a-InGaZnO₄ model prepared by cooling at 270 K/ps, Zn atom (bonded to 4 O; to 5 O without the defect; 3.04 Å from the defect) at an O vacancy holding two H (charge 0; as two H on metals; the missing O was bonded to 1 In, 1 Ga and 2 Zn; nearest metals Ga at 1.9 Å, Zn at 2.1 Å, Zn at 3.1 Å, In at 3.3 Å and In at 3.4 Å) by LAK on r²SCAN geometries (remark: such values missed their lab check; a learned potential made the glass; includes a lasting rearrangement of the glass) → ⁶⁷Zn quadrupole coupling C_Q (eQV_zz/h) 6.3 MHz
amorphous In-Zn-O with In:Zn = 1:3, Zn atom (bonded to 3 O and 1 H; to 4 O without the defect; 1.76 Å from the defect) at interstitial H (charge -1; as H on metal; nearest metals Zn at 1.7 Å, Zn at 1.8 Å, In at 2.7 Å, Zn at 2.7 Å and Zn at 2.9 Å) by LAK on r²SCAN geometries (remark: such values missed their lab check; a learned potential made the glass; usually not the lowest form at this charge) → ⁶⁷Zn quadrupole coupling C_Q (eQV_zz/h) 19.3 MHz
amorphous indium gallium zinc oxide with an atomic ratio of In:Ga:Zn = 1:3:6, Zn atom (bonded to 4 O; 2.41 Å from the defect) at an O vacancy holding two H (charge +2; as one H on metal and a hydroxyl; the missing O was bonded to 1 In, 1 Ga and 1 Zn; nearest metals Ga at 2.1 Å, Zn at 2.5 Å, In at 2.7 Å, Zn at 3.3 Å and Ga at 3.5 Å) by LAK on r²SCAN geometries (remark: such values missed their lab check; a learned potential made the glass; the sign means little, as η is near 1) → ⁶⁷Zn quadrupole coupling C_Q (eQV_zz/h) 19.8 MHz